Calculated properties

We ran a mean-field microkinetic model on rev-vdW-DF2 (worse than guessing on published processes) on thermal ALD of MoSi2 films on a (10-11)-oriented, Si-terminated hexagonal MoSi2 substrate by successive exposures to Mo(CO)6 and SiH4 (doses: 10 Pa for 2 s then 100 Pa for 10 s, with 5 s purges) (remark: this model missed its lab check; the model has no sink for the precursor's carbon, so any that stays limits growth; no growth of MoSi2; that may be false, as this functional puts deposition too far uphill) and found that its net Mo loading per cycle at T = 400 °C is 0.00 atoms/nm² and its net Si loading per cycle at T = 400 °C is 0.00 atoms/nm².
When molybdenum thermal ALD on the Mo(110) surface by alternating Mo(C6H6)2 and (CH3)3CNH2 pulses (doses: 10 Pa for 2 s then 100 Pa for 10 s, with 5 s purges) is calculated with a mean-field microkinetic model on RPBE//rev-vdW-DF2 (worse than guessing on published processes) (remark: this model missed its lab check; the model has no sink for the precursor's carbon, so any that stays limits growth; unlimited, CVD-like growth from an endless supply of gas, with solid Mo2C favoured; not yet steady), the net Mo loading per cycle at T = 100 °C is 3.1 atoms/nm².